Calculated properties

ZnHgSTe (space group P3m1) by HSE06 hybrid DFT -> computed smallest direct gap 0.499 eV
rutile ZnF2 (space group P42/mnm), +1.6% uniaxial strain along [100] by PBEsol+D3(BJ) -> computed smallest direct gap 3.377 eV; vs expt.: unstrained ZnF2 (P42/mnm): band gap = 7.0 eV